Calculated properties

## PbZrF6 [C2/m]
r2SCAN results
B0: 41 GPa

## Ti2CdC MAX phase
PBEsol results
D_calc: 6.28 g/cm3
decomposition energy ΔEd (compound minus competing phases): 18 meV/atom
DOS at EF: 0.56 per eV per atom

## NdAu2Al2 [P4/nmm]
r2SCAN results
remark: 4f moments left out
net magnetic moment μ: 0.00 μB per atom

## W5Si3(2 1 1) surface [I4/mcm]
r2SCAN+rVV10 results
WF: 4.66 eV

## AgHg2AlTe4 [I-42m]
r2SCAN results
V/N: 33.0 Å³/atom

## PbMn15O4F24 [Cm]
r2SCAN+U results
V/N: 12.4 Å³/atom

## K2W2O7 [P21/c]
DD-r2SCANH with spin-orbit coupling results
DD-r²SCANH direct–fundamental gap difference Eg,dir − Eg: 0.63 eV

## CaAl5 [P6/mmm], (11-21) surface
r2SCAN+rVV10 results
surface energy: 0.96 J/m^2